The germanium-vacancy pair (Ge(Zr)–V(O)) in monoclinic ZrO₂ [P2₁/c] (charge -2, on the O site with 3 Zr at 2.05 to 2.16 Å, atom: Zr with 6 O at 2.05 to 2.30 Å, 2.2 Å from the defect) was studied in r2SCAN (remark: the vacancy's electrons may be shared out unevenly), where its Zr Bader charge q (ground state) equals 2.39 e and its Bader charge difference Δq of Zr (defective minus pristine crystal) equals -0.28 e.